Calculated properties

NdRh₂B₂C (space group #139) was studied in PBEsol+SOC, where its density of states within about 0.2 eV of the Fermi level equals 1.251 states/eV per atom, its largest spin moment on one atom equals 2.835 μB and its largest orbital moment on one atom, in size equals 2.533 μB. Platinum-site iridium in cubic Laves phase EuPt₂ (1 in 16) was studied in SevenNet-l3i5 (machine-learned potential), where its substitution energy equals 0.8 eV. Within PET-OMat-S (machine-learned potential), the (10-10) surface of Y6AlTe2 (space group P-62m) (7.1 Å film) is found to have a surface energy of 0.6 J/m². Nb₃Al₈ (space group #12) was studied in DFT (r2SCAN), where its lattice constant a equals 9.456 Å, its lattice constant b equals 3.814 Å, its lattice constant c equals 9.968 Å, its density equals 4.689 g/cm³, its mean distance to the nearest neighbour equals 2.709 Å and its β of the conventional cell equals 103.0 °.